Calculated properties

Within LAK, La on Hf's site in a stack of monoclinic HfO2(001) between TiN(111) electrodes (at interface 1, 2.7 Å from the electrode's outer plane, bonded to 6 O, 6.3×10¹³ per cm²) (remark: one site in one model; only its sign was checked against measurements) is found to have a ΔSBH for electrons (positive = increase in effective work function) of 0.22 eV.

Within LAK, Ti on Zr's site in a stack of monoclinic ZrO2(010) between TiN(001) electrodes (2.0 angstrom from the electrode's outer atomic plane at interface no. 1, bonding partners 1 N and 6 O, 9.2×10¹³ per square centimetre) (remark: one site in one model; only its sign was checked against measurements) is found to have a ΔSBH for electrons (positive = increase in effective work function) of 0.29 eV.

Within r2SCAN meta-GGA, interstitial H in a stack of orthorhombic Hf0.5Zr0.5O2 between TiN(111) electrodes (N = 6.3×10¹³ cm⁻², 1.8 Å from the electrode's outermost plane at interface 1) (remark: one site in one model; the oxide holds a little charge at the Fermi level; only its sign was checked against measurements) is found to have a ΔSBH for electrons (positive = increase in effective work function) of 0.00 eV.